Si0.5Ge0.5(100)-(2×1) surface, each dimer atom capped by one Cl, etch step Cl2(g) → Cl (held as an anion, near the surface but with no covalent bond to it) + Cl (on the site's own Ge and its neighbour Si), with the surface's Ge-Si (the named bond) parted (the first reaction of Cl2 near the Ge-Si dimer bond of (*Si)2(*SiCl)GeCl), near the site: one Si atom starts bonded to Cl at 2.04, Ge at 2.38, Ge at 2.39, Ge at 2.46 Å, 1.22 nm² cell
functional: r2SCAN+rVV10
remark: one random arrangement of the alloy
Cl-Cl interatomic distance at the saddle point, a bond the reaction breaks: 2.11 Å
lower-bound estimate of the imaginary harmonic frequency at the transition state: 78 cm^-1

regular As-As bond near the Al2O3/As-terminated GaAs(001) interface, 1.0 Å into the GaAs from interface 1, the upper As-terminated (001) face of GaAs against Al2O3, at a site bonded to 1 As + 2 Ga
functional: r2SCAN
remark: one site in one model; shallow levels aren't counted
stable charge state q for EF anywhere in the GaAs band gap: 0.00 e

interstitial O in amorphous In-Zn oxide (In:Zn = 1:3), at a site where it rests at charge 0 as a peroxide ion, with O bonded to Zn at 1.94 Å, Zn at 2.08 Å, Zn at 2.15 Å, and O bonded to Zn at 1.99 Å, Zn at 2.14 Å, Zn at 2.29 Å
functional: DD-PBE0
remark: a learned potential made the glass; not checked against measurements, and a related check on crystals missed; a single hole may be bound too weakly; one site in one model; includes a lasting rearrangement of the glass; a lower form of another sort isn't counted
Ec − ε(0/-1): 0.08 eV

3C-SiC(001) (2×1), H-covered apart from the site, reaction H2(g) + Cl* → H* + HCl(g) (exchange with a surface group; the two bonds swap partners) at a surface Si atom, H on an adjacent Si, 1.52 nm² surface cell
functional: transition-state theory on RPBE//r2SCAN+rVV10
remark: not checked against measurements
lg(r/s⁻¹) per free surface site, gas → TS, 1 Torr, 1100 °C: -4.0
lg(r/s⁻¹) per free surface site, gas → TS, 1 Torr, 1350 °C: -2.7
lg(r/s⁻¹) per free surface site, gas → TS, 1 Torr, 1600 °C: -1.7